First-principles data

Formula  Space group  Functional  Result
Sn<sub>2</sub>Pd<sub>6</sub>Sr<sub>3</sub>  Im-3m  r²SCAN  Sr 4d PDOS at E<sub>F</sub> (states/eV/Sr atom) 0.51; Pd 4d PDOS at E<sub>F</sub> (states/eV/Pd atom) 0.30; Sn 5s PDOS at E<sub>F</sub> (states/eV/Sn atom) 0.032; Sn 5p PDOS at E<sub>F</sub> (states/eV/Sn atom) 0.98
Ru<sub>3</sub>Sc<sub>3</sub>Ge<sub>2</sub>As  P-62m  r²SCAN  Sc 3d PDOS at E<sub>F</sub> (states/eV/Sc atom) 0.31; Ru 4d PDOS at E<sub>F</sub> (states/eV/Ru atom) 0.69; Ge 4s PDOS at E<sub>F</sub> (states/eV/Ge atom) 0.007; Ge 4p PDOS at E<sub>F</sub> (states/eV/Ge atom) 0.22; As 4s PDOS at E<sub>F</sub> (states/eV/As atom) 0.036; As 4p PDOS at E<sub>F</sub> (states/eV/As atom) 0.11